MoNi3 [Pm-3n, #223]; OFR2; energy relative to the I4/mmm phase: 32.76 meV/atom